Simulation summary

With AMSET (on r2SCAN's bands), we obtain for Na2ZnSi2O6 [Fdd2, No. 43] an electron drift mobility in the photodiode of 29.6 cm²/(V s) and a hole mobility in the photodiode of 0.3 cm²/(V s).
Calculations on SrCa5O6 [C2/m, No. 12] with AMSET (on r2SCAN's bands) yield an electron drift mobility in the photodiode of 54.1 cm²/(V s) and a hole mobility in the photodiode of 10.0 cm²/(V s).
Calculations on Ba2ZnSe3 [Pnma, No. 62] with AMSET (on r2SCAN's bands) yield an electron drift mobility in the photodiode of 23.7 cm²/(V s) and a hole mobility in the photodiode of 8.4 cm²/(V s).
With AMSET (on r2SCAN's bands), we obtain for Dy3GaO6 [Cmc21, No. 36] an electron drift mobility in the photodiode of 75.2 cm²/(V s) and a hole mobility in the photodiode of 7.2 cm²/(V s).
Calculations on Ag2GeTe2S [Cmc21] with AMSET (on r2SCAN's bands) yield an electron drift mobility in the photodiode of 889.6 cm²/(V s) and a hole mobility in the photodiode of 30.8 cm²/(V s).
Calculations on MgZn4Te5 [I-4, No. 82] (wavelength: 213, thickness: 1200, diameter: 40, bias: 3, gap: HSE06, bands: semilocal) with AMSET (on r2SCAN's bands) yield an electron drift mobility in the photodiode of 473.4 cm²/(V s) and a hole mobility in the photodiode of 58.7 cm²/(V s).
With AMSET (on r2SCAN's bands), we obtain for BaSiO3 [P212121] an electron drift mobility in the photodiode of 14.9 cm²/(V s) and a hole mobility in the photodiode of 0.4 cm²/(V s).
Calculations on orthorhombic Ba2SiO4 with AMSET (on r2SCAN's bands) yield an electron drift mobility in the photodiode of 10.5 cm²/(V s) and a hole mobility in the photodiode of 0.8 cm²/(V s).
Calculations on thortveitite (Sc2Si2O7) [C2/m, No. 12] (wavelength: 193, thickness: 2000, diameter: 50, bias: 3, gap: HSE06, bands: semilocal, electron mobility: 41) with a device simulation on DFT inputs (remark: with an input set by hand) yield an electron drift mobility in the photodiode of 41.0 cm²/(V s).
With AMSET (on r2SCAN's bands), we obtain for Zn3BeS4 [I-42m] (wavelength: 355, thickness: 2000, diameter: 50, bias: 3, gap: HSE06, bands: semilocal) an electron drift mobility in the photodiode of 240.3 cm²/(V s) and a hole mobility in the photodiode of 37.1 cm²/(V s).
With AMSET (on r2SCAN's bands), we obtain for SiTeS [P21/c, No. 14] an electron drift mobility in the photodiode of 81.0 cm²/(V s) and a hole mobility in the photodiode of 11.0 cm²/(V s).
Calculations on AgCu2NbSe4 [P-42m] with AMSET (on r2SCAN's bands) yield an electron drift mobility in the photodiode of 81.5 cm²/(V s) and a hole mobility in the photodiode of 164.2 cm²/(V s).
With AMSET (on HSE06's bands), we obtain for InSbS [C2/m, No. 12] an electron drift mobility in the photodiode of 388.9 cm²/(V s) and a hole mobility in the photodiode of 55.9 cm²/(V s).
With AMSET (on HSE06's bands), we obtain for Ag2In2TeS3 [C2, No. 5] (wavelength: 940, thickness: 600, diameter: 5, bias: 1.2, gap: G0W0, bands: hse06) an electron drift mobility in the photodiode of 384.3 cm²/(V s) and a hole mobility in the photodiode of 34.8 cm²/(V s).
With AMSET (on r2SCAN's bands), we obtain for Na2GeS3 [P-1, No. 2] an electron drift mobility in the photodiode of 3.2 cm²/(V s) and a hole mobility in the photodiode of 0.8 cm²/(V s).
With AMSET (on r2SCAN's bands), we obtain for BaSr(O2)2 [C2/m, No. 12] an electron drift mobility in the photodiode of 6.6 cm²/(V s) and a hole mobility in the photodiode of 1.2 cm²/(V s).
Calculations on MgCd4TeS4 [I-4, No. 82] (wavelength: 670, thickness: 2500, diameter: 30, bias: 5, gap: HSE06, bands: semilocal) with AMSET (on r2SCAN's bands) yield an electron drift mobility in the photodiode of 210.4 cm²/(V s) and a hole mobility in the photodiode of 16.1 cm²/(V s).
Calculations on Al2SiTe [I-42d, No. 122] with AMSET (on HSE06's bands) yield an electron drift mobility in the photodiode of 252.4 cm²/(V s) and a hole mobility in the photodiode of 205.0 cm²/(V s).
Calculations on SrAu2GeS4 [I222, No. 23] with AMSET (on HSE06's bands) yield an electron drift mobility in the photodiode of 35.1 cm²/(V s) and a hole mobility in the photodiode of 15.3 cm²/(V s).
With AMSET (on r2SCAN's bands), we obtain for Tb2S3 [Pnma] an electron drift mobility in the photodiode of 66.0 cm²/(V s) and a hole mobility in the photodiode of 27.3 cm²/(V s).
With AMSET (on HSE06's bands), we obtain for Ba2S3 [I41md, No. 109] an electron drift mobility in the photodiode of 7.7 cm²/(V s) and a hole mobility in the photodiode of 4.9 cm²/(V s).
Calculations on NaLiTe [Pnma] with AMSET (on r2SCAN's bands) yield an electron drift mobility in the photodiode of 27.0 cm²/(V s) and a hole mobility in the photodiode of 13.9 cm²/(V s).
With AMSET (on HSE06's bands), we obtain for Zn2Si2SbAs3 [C2] an electron drift mobility in the photodiode of 1503.6 cm²/(V s) and a hole mobility in the photodiode of 609.8 cm²/(V s).
With AMSET (on r2SCAN's bands), we obtain for RaGe4O9 [P321, No. 150] an electron drift mobility in the photodiode of 37.0 cm²/(V s) and a hole mobility in the photodiode of 1.0 cm²/(V s).
With AMSET (on r2SCAN's bands), we obtain for B3 MgTe an electron drift mobility in the photodiode of 149.1 cm²/(V s) and a hole mobility in the photodiode of 25.3 cm²/(V s).
Calculations on Zn2GeSiN4 [P21, No. 4] with AMSET (on r2SCAN's bands) yield an electron drift mobility in the photodiode of 541.6 cm²/(V s) and a hole mobility in the photodiode of 31.6 cm²/(V s).
Calculations on Ba2YInTe5 [Cmc21] with AMSET (on r2SCAN's bands) yield an electron drift mobility in the photodiode of 66.2 cm²/(V s) and a hole mobility in the photodiode of 21.3 cm²/(V s).
Calculations on RbIn3S5 [P2/m] (wavelength: 355, thickness: 2000, diameter: 50, bias: 3, gap: HSE06, bands: hse06) with AMSET (on HSE06's bands) yield an electron drift mobility in the photodiode of 22.6 cm²/(V s) and a hole mobility in the photodiode of 5.7 cm²/(V s).
Calculations on CdGa4Sb4Se [R3m, No. 160] with AMSET (on HSE06's bands) yield an electron drift mobility in the photodiode of 7299.1 cm²/(V s) and a hole mobility in the photodiode of 1046.8 cm²/(V s).
With AMSET (on r2SCAN's bands), we obtain for YInSe3 [Pnma, No. 62] (wavelength: 670, thickness: 2000, diameter: 20, bias: 3, gap: HSE06, bands: semilocal, shift: 0.5) (remark: with an input set by hand) an electron drift mobility in the photodiode of 51.8 cm²/(V s) and a hole mobility in the photodiode of 7.6 cm²/(V s).
With AMSET (on r2SCAN's bands), we obtain for CaAl2O4 [P21/m, No. 11] an electron drift mobility in the photodiode of 18.2 cm²/(V s) and a hole mobility in the photodiode of 24.4 cm²/(V s).
Calculations on Zn2Ge3O8 [P4332, No. 212] (wavelength: 248, thickness: 2000, diameter: 80, bias: 5, gap: HSE06, bands: semilocal, electron mobility: 70) with a device simulation on DFT inputs (remark: with an input set by hand) yield an electron drift mobility in the photodiode of 70.0 cm²/(V s).